Computed values

According to DD-PBE0 on HSE06 geometries, a nitrogen atom occupying an oxygen lattice site complexed with an aluminum atom occupying a hafnium lattice site in HZO (space group Pc) (polar orthorhombic phase, Hf and Zr in alternate (001) planes, charge +1, spin 1/2, on the O site with 2 Hf and 1 Zr at a mean 2.11 Å, about C1 symmetry, nucleus: O with 2 Zr at 2.03 to 2.15 Å and 1 Hf at 2.09 Å, 2.61 Å from the atom with the most spin) has a ¹⁷O Fermi contact term of -9.00 MHz, an anisotropic ¹⁷O hyperfine coupling constant b (A∥ = a + 2b) of -5.11 MHz, a ¹⁷O C_Q of 1.64 MHz and a spin density integrated over the atom's Voronoi cell of 0.029 electrons.

According to r²SCAN on HSE06 geometries, a niobium atom occupying a zirconium lattice site complexed with a germanium atom occupying a zirconium lattice site in m-zirconium oxide (charge -2, spin 1/2, about C1 symmetry, nucleus: O with 1 Nb at 2.02 Å and 2 Zr at 2.11 to 2.16 Å, 2.02 Å from the atom with the most spin) (remark: in a test radical the isotropic part was over 25% off the all-electron value) has a ¹⁷O Fermi contact term of -0.30 MHz and an anisotropic ¹⁷O hyperfine coupling constant b (A∥ = a + 2b) of -3.59 MHz.

According to HSE06 hybrid DFT, a zinc atom occupying an aluminum lattice site complexed with a hafnium atom occupying an aluminum lattice site in α-aluminium oxide (space group R-3c) (charge +1, spin 1/2, about C1 symmetry, nucleus: O with 3 Al at 1.88 to 1.99 Å and 1 Zn at 1.95 Å, with the most spin) (remark: HSE06, which gave the structure, may spread the hole too far) has a ¹⁷O Fermi contact term of -30.4 MHz, an anisotropic ¹⁷O hyperfine coupling constant b (A∥ = a + 2b) of -65.7 MHz, a ¹⁷O C_Q of -8.47 MHz, an asymmetry parameter η of 0.34, a spin density integrated over the atom's Voronoi cell of 0.395 electrons and a s-orbital spin population in the atom's PAW sphere of 0.007 electrons.

At the PBEsol on HSE06 geometries level, a scandium atom occupying a hafnium lattice site complexed with an indium atom occupying a hafnium lattice site in monoclinic hafnium dioxide (charge -1, spin 1/2, about C1 symmetry, nucleus: O with 2 Hf at 2.01 to 2.12 Å and 1 In at 2.11 Å, 2.93 Å from the atom with the most spin) (remark: a lower, rearranged state exists) shows a ¹⁷O Fermi contact term of -4.04 MHz, an anisotropic ¹⁷O hyperfine coupling constant b (A∥ = a + 2b) of -6.89 MHz, a ¹⁷O C_Q of -2.44 MHz and a spin density integrated over the atom's Voronoi cell of 0.042 electrons.